Simulation summary

Q: What does r²SCAN+rVV10 give for Al2LiTe4(0001) in P-3m1?
A: The surface energy is 0.12 J/m2.

Task: estimate the r²SCAN result for Pa2Th2O9 in P-3m1.
Answer: electronic permittivity by r2SCAN 5.17